Calculated properties

| Compound | Space group | Theory | Elastic constant C44 [GPa] | Elastic constant C55 [GPa] | Elastic constant C66 [GPa] |
|---|---|---|---|---|---|
| SrScCu10 | Pmmm, orthorhombic | DFT-r2SCAN | 35.3 | 40.4 | 47.5 |